Calculated properties

a-InGaZnO4 obtained at a quenching rate of 3 K ps⁻¹, O atom (of a hydroxyl; neighbours Ga at 1.97 Å (which has 5 O), In at 2.14 Å (5 O); H at 0.987 Å; 0.99 Å from the defect) at an O vacancy holding two H (charge +2; as one H on metal and a hydroxyl; the missing O was bonded to 3 In and 1 Zn; nearest metals In at 2.1 Å, In at 2.1 Å, In at 2.6 Å, Zn at 2.7 Å and Ga at 3.2 Å) by LAK on r2SCAN geometries (remark: such values missed their lab check; a learned potential made the glass) => ¹⁷O quadrupole coupling constant (C_Q) -5.70 MHz, asymmetry ηQ of the quadrupole coupling tensor 0.57